1. TiAl3 (space group I4/mmm), Hg_Al center (site 1 of 5), with 8.33% mercury: r²SCAN density of states within about 0.4 eV of the Fermi energy 0.410 states/eV per atom
2. Ir2RhAl8(001) surface (space group Immm), thickness t = 5.7 Å: HSE12s density of states within about 0.2 eV of the Fermi energy 0.311 states/eV per atom
3. MnFeAl (space group P4/nmm): r²SCAN (remark: doubtful) compression modulus 118 GPa
4. PtPd6Ag2 (space group C2/m): EAM (force field) mean atomic volume 15.1 A^3/atom
5. ZrTiFe2 (space group P4/mmm), vanadium substitutional on titanium, substituted fraction x = 1/8: HSE substitution energy 1.28 eV
6. Ra2ZrO4(001) surface (space group I4/mmm), thickness t = 13.8 Å: HSE theoretical electronic band gap 3.54 eV
7. Mg6SeSTe4 (space group Cm): GW (G0W0 from r2SCAN) theoretical electronic band gap 3.65 eV
8. Ga7P2As5 (space group I-4m2), neutral P vacancy, 28-atom cell, from the pure elements: GGA-PBEsol formation energy E_f 2.90 eV
9. CoNi2Ga6 (space group P-3m1), Fe_Ni center, substituted fraction x = 1/8: r2SCAN+rVV10 density of states within about 0.4 eV of the Fermi energy 0.483 states/eV per atom, spin polarisation in the vicinity of the Fermi level 0.68 %, maximum atom-resolved spin moment 2.179 Bohr magnetons
10. Mg2CdHgTe4 (space group Amm2), I substituting for Te (next to 1 Cd, 1 Hg and 2 Mg), 1 in 16: HSE theoretical max. energy gap near EF 1.518 eV, theoretical gap between the highest occupied and lowest unoccupied levels 0.000 eV
11. Zr5Ga3O (space group P63/mcm), Hf_Zr center (17-fold site), substituted fraction x = 1/20: r2SCAN+SOC (remark: doubtful: it includes the strain energy of another functional's geometry) substitution energy 0.27 eV
12. MgCdSTe (space group Pmc21): HSE theoretical electronic band gap 2.20 eV
13. RbZn4P3 (space group R-3m), V_P^0 center (4-fold site), supercell of 32 atoms: r2SCAN+D3(BJ) (remark: doubtful: the moment doesn't fit the electron count, so bands are partly filled on this k-mesh) total spin magnetic moment of the cell 0.557 Bohr magnetons, maximum atom-resolved spin moment 0.070 Bohr magnetons
14. ScHf3N2 (space group P-3m1): GGA-PBEsol density of states within about 0.4 eV of the Fermi energy 0.715 states/eV per atom
15. RhNiGe (space group F-43m): PET-OMat-S (machine-learned potential) compression modulus 164 GPa
16. MgZn7O8 (space group Cm), neutral Zn vacancy (site 6 of 7), 32-atom cell: GGA-PBEsol (remark: doubtful: the moment doesn't fit the electron count, so bands are partly filled on this k-mesh) total spin magnetic moment of the cell 1.738 Bohr magnetons, maximum atom-resolved spin moment 0.320 Bohr magnetons
17. Sc3IrGa5 (space group P31m), Ir_Sc^0 center, 27 atoms per supercell, pure elements as reference: PET-OMat-S (machine-learned potential) formation energy E_f 2.25 eV
18. HfCoNi4 (space group F-43m), Au_Ni center, substituted fraction x = 1/16: MACE-MPA-0 (machine-learned potential) substitution energy 0.66 eV
19. Hf3ZrC3N (space group Cm), S_N center (next to 3 Hf and 3 Zr), substituted fraction x = 1/6: HSE density of states within about 0.4 eV of the Fermi energy 0.140 states/eV per atom
20. CrSi2-type NbGe2(0001) surface, thickness t = 13.5 Å: HSE theoretical electronic band gap 0.00 eV; vs measured: bulk NbGe2 (CrSi2 type, P6222): band gap = 0 eV (metallic, no gap)
21. Ti2AlC MAX phase, Sc_Ti center, with 25% scandium: r²SCAN lattice parameter a 3.103 Å, lattice parameter c 14.04 Å, average distance from the impurity site to the 3 nearest atoms 2.256 Å, volume change per atom 5.650 %
22. NbSn3S8, Nb_Sn^0 center (site 1 of 2) in a sheet, 36 atoms per supercell, pure elements as reference: vdW-DF-cx (remark: doubtful: it includes the strain energy of another functional's geometry) formation energy E_f -2.04 eV
23. Hf2Zr2WC5 (space group R3m): LDA density of states within about 0.4 eV of the Fermi energy 0.233 states/eV per atom
24. WMo3S6Te2 (space group Pm), Re_Mo center (site 1 of 3), substituted fraction x = 1/6: rVV10 theoretical max. energy gap near EF 0.345 eV, theoretical gap between the highest occupied and lowest unoccupied levels 0.000 eV